formula  symmetry  case  method  result
Ti3VC2P2  P-6m2, No. 187  P-6m2 site ordering, fraction of unlike pairs = 15%  r2SCAN meta-GGA  ρ 4.787 g/cm3; mean nearest-neighbour distance 2.230 angstrom; cell length a 3.160 angstrom; c-axis length 22.51 angstrom
Hg2Cd4S3Se3  P3m1  -  HSE06 hybrid DFT  ρ 5.974 g/cm3; mean nearest-neighbour distance 2.588 angstrom; cell length a 4.265 angstrom; c-axis length 20.89 angstrom; average nearest-neighbor distance at the 4-coordinate Cd site 2.613 angstrom
NbMoCr2C2  Pm  -  r2SCAN meta-GGA  ρ 7.645 g/cm3; mean nearest-neighbour distance 2.026 angstrom; cell length a 4.624 angstrom; b-axis length 2.944 angstrom; c-axis length 5.077 angstrom; interaxial angle β in the conventional cell 95.15 °
Ta3AgAu  Fmm2, No. 42  Fmm2-ordered  r2SCAN meta-GGA  ρ 16.06 g/cm3; mean nearest-neighbour distance 2.813 angstrom; cell length a 4.761 angstrom; b-axis length 14.30 angstrom; c-axis length 15.45 angstrom